Simulation summary

HSE06 hybrid DFT run on nitrogen substituting for oxygen near the interface of amorphous SiO2 on amorphous InGaZnO4, 1.3 Å deep in a-InGaZnO4, measured from interface 1 (remark: one site in one model; shallow levels aren't counted; includes a wider rearrangement of the stack; a more oxidized form may be more stable) finished: thermodynamically stable charge state with EF at the valence band maximum of amorphous InGaZnO4 = 5 e, q at EF = E_CBM of amorphous InGaZnO4 = -1 e